DFT results

According to DFT (r2SCAN), BaBe2(BO3)2 (space group Fddd) has an electronic permittivity of 2.83, an ionic permittivity of 6.10, a refractive index of 1.68, a birefringence of 0.073, a reflectance below the gap of 0.065 and an electronic polarisability of 10.8 Å³ per formula unit.